Calculated properties

Task: estimate the r²SCAN, of the electrons alone, at long wavelengths result for Cd2Si2AsP3 (space group C2, monoclinic).
Answer: birefringence magnitude 0.049 and refractive index n 3.164